Within HSE, InAl2N3 [I-4m2] (+1.5% uniaxial strain along [110]) is found to have a theoretical E_gap of 2.89 eV.
Within r2SCAN+SOC, La4Hg3Ga [#166] is found to have an E_f of -0.64 eV/atom.
Within HSE, Ga4AlAs4N [#1] is found to have a mh* (harmonic average over directions) of 0.218 m0.
Within DD-RSH-CAM, NaYOsH6 [F-43m] (at 4 GPa) is found to have a theoretical direct gap Eg,dir of 5.142 eV.
Within r2SCAN+D3(BJ), Sn3S2Se4 [#156] (+1% uniaxial strain parallel to [0001]) is found to have a theoretical direct gap Eg,dir of 1.303 eV.
KLiRbIrH6 [#216] was studied in MS1, where its volume equals 14.4 Å³/atom.
Within GGA-PBEsol, ZrTiO4 [#5] (biaxially strained by +1.5% in the (001) plane) is found to have a strain energy of 3.596 meV/atom and an average in-plane normal stress (+ tensile, − compressive) of 2.996 GPa.
Within HSE, Mn4ZnAl [Cmmm] is found to have a density of states within about 0.2 eV of the Fermi energy of 0.609 states/eV per atom.
CsTlIn2Br4 [#10] (with the lattice vectors of CsTlIn2I4) was studied in MS2, where its theoretical E_gap equals 2.64 eV.
Ba2N2H [#15] (biaxially strained by +1% in the (001) plane) was studied in GGA-PBEsol, where its volume equals 20.1 Å³/atom.
TlCdInI5Br [#1] was studied in GGA-PBEsol, where its volume equals 39.2 Å³/atom.
BaAu2HfSe3S [P1] was studied in MACE-MPA-0 (machine-learned potential) (remark: doubtful: it relaxed to a cell whose proportions differ from the given one's by over 8%), where its softest optical mode frequency at q = 0 (negative if unstable) equals 30.96 cm⁻¹.
Zn3Pb3Se5Te [#156] was studied in GW (G₀W₀@r2SCAN), where its theoretical E_gap equals 1.02 eV.
Sc4InN5 [#71] was studied in GGA-PBEsol, where its bulk modulus equals 206 GPa.
EuSi2 [I4/mmm] was studied in HSE, where its E_f equals 0.09 eV/atom.
Mn2Ge [#194] (biaxially strained by -1% in the (0001) plane) was studied in rev-vdW-DF2, where its density of states within about 0.2 eV of the Fermi energy equals 0.970 states/eV per atom, its spin polarization near the Fermi level equals -22.22 %, its largest atomic spin magnetic moment equals 2.173 μB, its strain energy equals 3.698 meV/atom and its average in-plane normal stress (+ tensile, − compressive) equals -4.428 GPa.